compound  system  theory  average transverse stress at the stress maximum along the load axis, positive in tension [GPa]
perfect crystal of hcp Ru  uniaxial tension normal to (10-11) at 0 K, lateral lattice fixed, no shear, minimal cell (slip suppressed)  r2SCAN meta-GGA  22.8